Relaxed structures from a DFT study of interstitial B at the 30° Shockley partial in C (Fd-3m)

They can include metastable forms and reference structures, such as a clean host or a free molecule. Learned potentials proposed many of the starting structures, and made any amorphous part.

The defect in the dipole's cell (BC576, charge -1), relaxed in r2SCAN:
577
Lattice="13.4648 -12.3769 0.6472 12.7765 12.3769 -0.4994 0 0 10.0687" pbc="T T T"
C 7.859 5.906 -0.159
C 10.812 3.853 -0.052
C 7.86 4.349 -0.148
C 16.617 4.387 -0.086
C 12.254 5.912 -0.052
C 16.608 5.918 -0.094
C 9.329 6.428 -0.1
C 13.708 6.426 -0.051
C 18.054 6.435 -0.141
C 9.341 7.981 -0.083
C 9.402 1.783 -0.019
C 13.771 1.804 0.015
C 10.847 2.311 -0.013
C 15.205 2.326 -0.011
C 15.177 3.865 -0.047
C 12.265 4.371 -0.042
C 13.717 7.965 -0.037
C 10.817 8.488 -0.038
C 15.168 8.475 -0.048
C 10.86 10.032 0.01
C 15.192 10.013 -0.011
C 12.33 10.547 0.031
C 8.116 -0.291 0.135
C 12.395 -0.26 0.091
C 16.679 -0.271 0.141
C 9.507 0.238 0.08
C 13.826 0.259 0.076
C 8.142 -1.852 0.205
C 16.813 -1.819 0.22
C 18.058 0.22 0.184
C 18.382 -4.392 0.346
C 6.735 -3.939 0.305
C 6.734 -2.453 0.299
C 5.279 -4.426 0.366
C 19.872 -3.897 0.449
C 19.864 -2.373 0.478
C 3.85 -1.857 0.464
C 21.377 -1.799 0.625
C 3.884 -0.28 0.558
C 2.503 0.252 0.62
C 2.628 1.815 0.741
C 25.874 -0.262 0.754
C 24.451 0.268 0.785
C 4.128 2.316 0.807
C 21.475 -0.234 0.853
C 4.16 3.86 0.871
C 21.659 2.381 0.967
C 21.676 3.907 0.989
C 5.644 4.351 0.991
C 20.219 1.882 1.085
C 8.608 3.839 1.149
C 18.785 4.404 1.087
C 18.781 5.929 1.089
C 7.129 6.423 1.074
C 6.025 -0.435 1.2
C 7.183 1.744 1.16
C 8.639 2.293 1.194
C 17.366 2.334 1.19
C 12.999 3.858 1.225
C 17.346 3.875 1.156
C 10.07 4.365 1.185
C 14.445 4.376 1.212
C 10.062 5.912 1.176
C 14.435 5.913 1.201
C 11.525 6.426 1.202
C 15.882 6.428 1.177
C 11.538 7.971 1.22
C 15.887 7.959 1.188
C 13 8.483 1.233
C 11.654 0.253 1.34
C 15.954 0.257 1.348
C 11.59 1.797 1.271
C 15.932 1.809 1.253
C 13.031 2.316 1.262
C 13.037 10.026 1.274
C 14.493 10.54 1.275
C 11.745 -10.541 1.37
C 13.204 -10.027 1.378
C 13.237 -8.485 1.425
C 14.7 -7.976 1.448
C 13.23 -3.861 1.45
C 13.192 -2.32 1.421
C 10.287 -1.814 1.421
C 14.628 -1.806 1.422
C 10.225 -0.271 1.364
C 14.546 -0.258 1.363
C 18.847 -0.231 1.418
C 7.346 0.203 1.353
C 10.347 -7.96 1.457
C 10.351 -6.427 1.472
C 14.71 -6.433 1.472
C 7.454 -5.936 1.546
C 11.798 -5.913 1.458
C 16.173 -5.926 1.51
C 7.449 -4.415 1.548
C 11.786 -4.376 1.454
C 16.163 -4.381 1.507
C 8.885 -3.881 1.492
C 8.86 -2.343 1.463
C 17.588 -2.325 1.529
C 6.008 -1.907 1.546
C 20.186 0.415 1.466
C 19.119 -6.465 1.641
C 4.556 -3.912 1.649
C 17.626 -3.868 1.559
C 19.06 -1.799 1.598
C 20.603 -4.404 1.726
C 4.572 -2.39 1.667
C 22.082 -3.88 1.816
C 4.737 0.214 1.793
C 22.116 -2.329 1.869
C 23.615 -1.823 1.923
C 1.783 -0.269 1.858
C 0.365 0.26 1.891
C 23.733 -0.256 2.025
C 22.347 0.273 2.08
C 4.864 1.765 2.062
C 22.385 1.853 2.171
C 6.386 2.245 2.31
C 19.498 2.449 2.334
C 6.385 3.818 2.298
C 19.499 3.938 2.33
C 20.956 4.426 2.271
C 7.861 4.348 2.371
C 16.618 4.389 2.427
C 7.859 5.907 2.361
C 16.608 5.921 2.419
C 9.329 6.427 2.419
C 18.055 6.436 2.373
C 9.342 7.981 2.438
C 9.393 1.781 2.502
C 13.768 1.804 2.533
C 18.086 1.851 2.453
C 10.843 2.309 2.507
C 15.204 2.326 2.506
C 10.81 3.852 2.466
C 15.176 3.866 2.468
C 12.264 4.37 2.475
C 12.254 5.912 2.465
C 13.709 6.427 2.465
C 13.72 7.967 2.479
C 10.817 8.488 2.481
C 15.173 8.479 2.467
C 10.856 10.032 2.527
C 15.206 10.019 2.503
C 12.328 10.547 2.549
C 13.912 -10.549 2.624
C 12.393 -0.259 2.613
C 16.709 -0.247 2.623
C 9.467 0.24 2.611
C 13.817 0.258 2.598
C 18.106 0.281 2.588
C 11.045 -10.014 2.654
C 15.385 -10.035 2.653
C 11.068 -8.474 2.696
C 15.423 -8.493 2.708
C 12.519 -7.965 2.693
C 12.527 -6.426 2.713
C 9.627 -5.916 2.743
C 13.98 -5.915 2.724
C 9.616 -4.385 2.738
C 13.968 -4.374 2.72
C 11.055 -3.863 2.711
C 15.42 -3.861 2.74
C 11.022 -2.324 2.683
C 15.38 -2.319 2.707
C 8.119 -1.833 2.727
C 12.454 -1.804 2.665
C 16.825 -1.797 2.726
C 8.024 -0.3 2.663
C 16.898 -7.99 2.763
C 8.182 -6.435 2.78
C 16.91 -6.44 2.788
C 6.716 -3.896 2.825
C 6.701 -2.351 2.82
C 18.383 -5.932 2.862
C 5.276 -4.416 2.881
C 18.381 -4.372 2.855
C 19.861 -3.849 2.93
C 19.855 -2.276 2.917
C 3.886 -1.856 2.978
C 21.4 -1.783 3.119
C 3.99 -0.3 3.061
C 2.552 0.248 3.119
C 20.268 0.435 3.176
C 25.872 -0.261 3.279
C 21.587 -0.222 3.305
C 24.455 0.268 3.31
C 2.641 1.812 3.252
C 4.134 2.31 3.319
C 4.164 3.86 3.385
C 20.255 1.914 3.509
C 21.68 2.402 3.463
C 21.687 3.922 3.499
C 5.646 4.355 3.505
C 18.783 4.428 3.611
C 18.78 5.942 3.613
C 7.123 6.441 3.583
C 7.161 1.737 3.687
C 8.632 2.287 3.713
C 17.365 2.362 3.705
C 8.604 3.835 3.667
C 12.999 3.859 3.742
C 17.343 3.896 3.674
C 10.069 4.363 3.703
C 14.444 4.379 3.727
C 10.062 5.911 3.693
C 14.434 5.915 3.717
C 11.526 6.426 3.719
C 15.88 6.432 3.692
C 11.539 7.97 3.736
C 15.885 7.96 3.705
C 13.002 8.482 3.749
C 18.961 -0.195 3.778
C 15.987 0.271 3.85
C 11.591 1.798 3.787
C 15.938 1.821 3.769
C 13.031 2.318 3.778
C 13.04 10.025 3.787
C 14.498 10.54 3.787
C 11.749 -10.539 3.889
C 13.206 -10.024 3.897
C 13.239 -8.481 3.942
C 13.196 -2.316 3.937
C 10.288 -1.813 3.933
C 14.635 -1.798 3.937
C 10.231 -0.269 3.874
C 14.563 -0.252 3.873
C 7.27 0.202 3.938
C 11.656 0.254 3.852
C 10.353 -7.952 3.972
C 14.702 -7.971 3.965
C 10.355 -6.421 3.989
C 14.713 -6.427 3.989
C 11.801 -5.909 3.976
C 16.178 -5.917 4.027
C 11.788 -4.372 3.971
C 16.17 -4.368 4.022
C 8.887 -3.878 4.003
C 13.233 -3.857 3.968
C 8.862 -2.342 3.976
C 17.605 -2.293 4.026
C 7.456 -5.929 4.055
C 7.451 -4.412 4.054
C 17.636 -3.846 4.07
C 19.082 -1.743 4.054
C 19.119 -6.455 4.155
C 20.594 -4.364 4.233
C 4.552 -3.914 4.171
C 4.562 -2.396 4.203
C 5.983 -1.902 4.157
C 22.078 -3.867 4.332
C 22.109 -2.314 4.387
C 23.608 -1.815 4.44
C 1.798 -0.269 4.363
C 4.658 0.221 4.376
C 0.381 0.261 4.396
C 5.97 -0.431 4.523
C 23.71 -0.248 4.551
C 22.282 0.299 4.595
C 4.843 1.775 4.59
C 22.369 1.864 4.684
C 6.378 2.258 4.83
C 19.536 2.39 4.825
C 6.382 3.824 4.814
C 19.52 3.921 4.834
C 20.964 4.431 4.784
C 18.111 1.869 4.937
C 7.859 4.352 4.884
C 16.611 4.41 4.938
C 7.858 5.912 4.872
C 16.604 5.931 4.933
C 9.328 6.43 4.933
C 18.052 6.445 4.891
C 18.205 0.332 5.004
C 9.401 1.783 5.017
C 13.77 1.807 5.048
C 10.846 2.312 5.023
C 15.203 2.333 5.019
C 10.811 3.854 4.983
C 15.174 3.873 4.983
C 12.264 4.372 4.992
C 12.254 5.913 4.983
C 13.708 6.427 4.983
C 9.34 7.984 4.953
C 13.718 7.966 4.998
C 10.818 8.489 4.994
C 15.168 8.476 4.986
C 10.864 10.032 5.039
C 15.193 10.014 5.023
C 13.921 -10.547 5.136
C 12.397 -0.258 5.129
C 16.763 -0.228 5.101
C 9.507 0.239 5.116
C 13.828 0.262 5.111
C 12.335 10.548 5.06
C 11.044 -10.013 5.17
C 15.39 -10.035 5.167
C 11.07 -8.471 5.212
C 15.426 -8.491 5.222
C 12.522 -7.962 5.21
C 12.53 -6.422 5.23
C 13.985 -5.91 5.241
C 13.975 -4.367 5.237
C 11.057 -3.859 5.229
C 11.024 -2.321 5.201
C 15.393 -2.304 5.216
C 8.142 -1.851 5.24
C 12.46 -1.801 5.183
C 16.841 -1.776 5.229
C 8.115 -0.291 5.17
C 16.901 -7.988 5.278
C 8.183 -6.425 5.296
C 16.914 -6.434 5.303
C 9.629 -5.91 5.26
C 9.617 -4.38 5.256
C 6.736 -3.936 5.338
C 15.43 -3.85 5.256
C 6.734 -2.451 5.333
C 18.385 -5.923 5.377
C 5.279 -4.42 5.399
C 18.385 -4.354 5.37
C 19.856 -3.822 5.446
C 19.849 -2.231 5.426
C 3.851 -1.857 5.498
C 21.386 -1.763 5.639
C 3.885 -0.28 5.592
C 2.504 0.253 5.655
C 25.89 -0.26 5.784
C 21.554 -0.203 5.84
C 24.48 0.27 5.812
C 2.629 1.817 5.775
C 4.129 2.317 5.841
C 4.161 3.863 5.905
C 21.685 2.413 5.985
C 21.693 3.931 6.017
C 5.644 4.357 6.021
C 20.247 1.956 6.062
C 18.786 4.439 6.116
C 18.782 5.948 6.123
C 7.126 6.439 6.091
C 6.025 -0.435 6.235
C 18.901 -0.136 6.243
C 7.182 1.745 6.194
C 8.638 2.295 6.228
C 17.359 2.41 6.189
C 8.607 3.841 6.182
C 17.339 3.919 6.172
C 10.069 4.366 6.219
C 14.445 4.379 6.246
C 10.061 5.915 6.209
C 14.435 5.915 6.236
C 11.525 6.428 6.237
C 15.882 6.432 6.212
C 15.887 7.961 6.224
C 20.275 0.489 6.347
C 11.592 1.798 6.306
C 15.944 1.835 6.274
C 13.033 2.318 6.296
C 13 3.859 6.26
C 11.537 7.972 6.254
C 13 8.483 6.268
C 13.036 10.026 6.309
C 14.493 10.54 6.31
C 11.76 -10.536 6.4
C 13.212 -10.023 6.411
C 10.227 -0.269 6.4
C 14.585 -0.245 6.38
C 7.345 0.204 6.388
C 11.657 0.255 6.375
C 16.016 0.287 6.352
C 13.243 -8.479 6.458
C 14.704 -7.97 6.481
C 10.358 -7.946 6.489
C 10.359 -6.417 6.506
C 14.717 -6.425 6.505
C 11.805 -5.905 6.492
C 16.181 -5.914 6.543
C 11.793 -4.368 6.488
C 16.178 -4.36 6.539
C 8.888 -3.876 6.526
C 13.24 -3.852 6.484
C 8.862 -2.341 6.498
C 13.208 -2.311 6.455
C 17.613 -2.269 6.534
C 10.289 -1.812 6.456
C 14.655 -1.789 6.453
C 7.458 -5.924 6.581
C 7.452 -4.409 6.582
C 17.644 -3.835 6.588
C 6.008 -1.906 6.582
C 19.043 -1.688 6.562
C 19.119 -6.455 6.67
C 20.595 -4.375 6.749
C 4.556 -3.911 6.685
C 4.572 -2.389 6.702
C 22.079 -3.865 6.845
C 4.737 0.215 6.828
C 22.124 -2.313 6.902
C 23.625 -1.82 6.946
C 1.784 -0.269 6.894
C 0.367 0.261 6.927
C 23.77 -0.253 7.046
C 22.409 0.283 7.081
C 4.864 1.765 7.096
C 22.41 1.869 7.19
C 6.385 2.247 7.343
C 19.514 2.494 7.328
C 6.385 3.821 7.33
C 20.966 4.443 7.302
C 18.125 0.483 7.428
C 18.077 1.957 7.41
C 19.51 3.965 7.353
C 7.859 4.352 7.401
C 7.858 5.913 7.389
C 18.056 6.439 7.412
C 9.393 1.782 7.536
C 10.844 2.31 7.541
C 15.21 2.33 7.537
C 10.81 3.853 7.5
C 15.179 3.869 7.503
C 12.264 4.371 7.509
C 16.618 4.395 7.463
C 12.254 5.913 7.5
C 16.609 5.923 7.457
C 9.327 6.432 7.451
C 13.709 6.427 7.501
C 9.338 7.986 7.47
C 13.719 7.967 7.515
C 10.814 8.49 7.515
C 15.173 8.478 7.503
C 15.205 10.018 7.539
C 12.407 -0.257 7.643
C 16.774 -0.197 7.642
C 9.468 0.241 7.645
C 13.839 0.262 7.625
C 13.776 1.806 7.565
C 10.854 10.035 7.562
C 12.325 10.548 7.585
C 13.914 -10.548 7.659
C 11.06 -10.005 7.683
C 15.385 -10.035 7.688
C 11.077 -8.466 7.728
C 15.423 -8.492 7.742
C 12.525 -7.959 7.727
C 12.532 -6.419 7.747
C 11.059 -3.859 7.745
C 11.028 -2.321 7.716
C 15.415 -2.296 7.743
C 12.464 -1.801 7.697
C 8.024 -0.299 7.697
C 16.897 -7.991 7.796
C 8.188 -6.424 7.814
C 16.911 -6.441 7.82
C 9.632 -5.909 7.778
C 13.987 -5.908 7.757
C 9.62 -4.38 7.773
C 13.979 -4.364 7.754
C 15.439 -3.848 7.775
C 8.119 -1.833 7.761
C 16.888 -1.761 7.762
C 18.379 -5.932 7.891
C 5.277 -4.415 7.919
C 18.39 -4.374 7.888
C 6.717 -3.894 7.861
C 6.701 -2.351 7.855
C 20.405 0.475 7.891
C 19.863 -3.868 7.963
B 19.876 -2.246 7.98
C 3.885 -1.856 8.014
C 3.989 -0.3 8.097
C 21.438 -1.762 8.16
C 2.55 0.247 8.155
C 25.87 -0.26 8.32
C 21.629 -0.22 8.278
C 19.151 0.086 8.305
C 24.451 0.269 8.348
C 2.639 1.811 8.287
C 4.133 2.309 8.354
C 4.163 3.858 8.419
C 20.287 1.922 8.471
C 21.695 2.414 8.484
C 21.694 3.927 8.53
C 5.645 4.353 8.538
C 7.127 6.432 8.62
C 7.16 1.737 8.721
C 8.632 2.288 8.747
C 17.367 2.349 8.737
C 8.604 3.837 8.7
C 17.348 3.885 8.718
C 10.068 4.364 8.736
C 18.788 4.414 8.65
C 10.061 5.912 8.726
C 18.782 5.934 8.652
C 15.882 6.427 8.731
C 15.886 7.957 8.743
C 11.593 1.797 8.82
C 15.943 1.819 8.805
C 13.034 2.317 8.812
C 13.001 3.858 8.777
C 14.446 4.376 8.763
C 14.435 5.913 8.753
C 11.525 6.426 8.754
C 11.537 7.971 8.771
C 13 8.482 8.784
C 13.037 10.025 8.824
C 14.495 10.54 8.824
C 11.746 -10.539 8.925
C 13.204 -10.025 8.933
C 10.234 -0.269 8.906
C 14.578 -0.252 8.901
C 11.661 0.254 8.882
C 16.008 0.275 8.889
C 13.238 -8.482 8.977
C 14.7 -7.974 9
C 10.357 -7.948 9.006
C 10.358 -6.419 9.023
C 14.712 -6.431 9.023
C 11.803 -5.907 9.01
C 11.791 -4.371 9.005
C 8.887 -3.879 9.038
C 13.237 -3.856 9.001
C 8.863 -2.343 9.009
C 13.203 -2.315 8.969
C 10.29 -1.813 8.966
C 14.647 -1.797 8.97
C 7.27 0.202 8.972
C 7.457 -5.932 9.092
C 16.175 -5.925 9.06
C 7.451 -4.414 9.091
C 16.17 -4.38 9.059
C 17.633 -3.874 9.113
C 17.62 -2.339 9.109
C 19.119 -6.461 9.188
C 4.552 -3.916 9.208
C 4.562 -2.397 9.238
C 5.983 -1.903 9.192
C 20.596 -4.389 9.268
C 19.136 -1.906 9.312
C 22.075 -3.868 9.366
C 22.117 -2.31 9.423
C 18.931 -0.508 9.409
C 1.794 -0.27 9.401
C 4.658 0.22 9.411
C 0.374 0.26 9.434
C 23.604 -1.817 9.486
C 5.97 -0.432 9.558
C 23.68 -0.249 9.593
C 22.228 0.304 9.631
C 4.843 1.774 9.625
C 22.347 1.856 9.723
C 6.382 3.822 9.849
C 20.959 4.408 9.821
C 6.378 2.257 9.864
C 19.531 2.295 9.865
C 19.517 3.872 9.871
C 18.098 1.783 9.996
C 13.915 -10.55 10.173
C 11.031 -10.019 10.208
C 15.387 -10.037 10.203
C 11.064 -8.477 10.248
C 12.517 -7.967 10.245
C 11.022 -2.323 10.233
C 12.457 -1.804 10.214
C 15.423 -8.495 10.257
C 16.898 -7.995 10.313
C 8.178 -6.439 10.333
C 12.526 -6.427 10.265
C 16.909 -6.446 10.338
C 9.626 -5.918 10.295
C 13.979 -5.917 10.275
C 9.614 -4.385 10.29
C 13.968 -4.377 10.271
C 11.055 -3.863 10.263
C 15.418 -3.868 10.292
C 15.377 -2.328 10.262
C 18.381 -5.942 10.415
